MgZn3S4 [P-43m] / r²SCAN+rVV10 / ρ_calc 3.60 g/cm³ / decomposition energy (negative if stable) 27 meV per atom / E_coh 3.52 eV atom⁻¹
MnAl2Si [P4_2/mnm] / DFT-r2SCAN / ρ_calc 3.76 g/cm³ / decomposition energy (negative if stable) 86 meV per atom / E_coh 3.93 eV atom⁻¹